Computed values

compound  system  method  remark  Gibbs free energy barrier at 25 °C (largest rise from the reactants or any preceding minimum) [kJ/mol]
Ge–Si bond cleavage in Ge(SiH3)(OH)2-SiH3 (a cluster model of SiGe) by F⁻ in aqueous solution  1 M etchant, 3 more waters treated explicitly, direct channel with no intermediate adduct, distinct from the lowest-lying path found  DLPNO-CCSD(T)/CBS//B3LYP-D4 plus ωB97M-V/SMD solvation  this method missed its lab check; ωB97M-V's barriers for Ge and SiGe are far above those from measured etch rates  133.4